Simulation summary

Task: estimate the r2SCAN result for RhAlO3 [R-3].
Answer: static dielectric constant ε0 11.9

Q: What does r2SCAN+rVV10 give for Sr(ClO2)2 [Ccce]?
A: The static dielectric constant ε0 is 5.3.